{"compound": "Co3Pt", "space_group": "Pmm2", "method": "r²SCAN", "perceptual lightness L*": 86, "colour parameter a*": -1, "yellowness (b*)": 2, "chroma in the CIE L*a*b* colour space": 2}